At the DFT-HSE06 level, LaPRh2Si2 in I4/mmm shows a formation enthalpy of -1.05 eV per atom.